Calculated properties

rubidium cadmium bromide (RbCdBr3) (space group No. 62) by r2SCAN+rVV10 shifted to the HSE06 gap => photon energy at which the direct absorption coefficient reaches 1 μm⁻¹ 4.25 eV, computed blueshift of the absorption onset from the bandgap 0.16 eV, photon energy at which the direct absorption coefficient reaches 10 μm⁻¹ 5.05 eV, coefficient of direct absorption for 589 nm light 0.00 per μm, ideal solar cell efficiency for a 0.5 μm thick absorber with direct absorption only 0.0 %
ZrAg4F10 (space group No. 87) by r2SCAN => B/G ratio 5.36, longitudinal sound velocity 4.29 km/s, S-wave velocity VS 1.66 km/s, mean sound speed 1.88 km/s, Debye temperature θD 236 K, glass limit of κ_lat 0.75 W m⁻¹ K⁻¹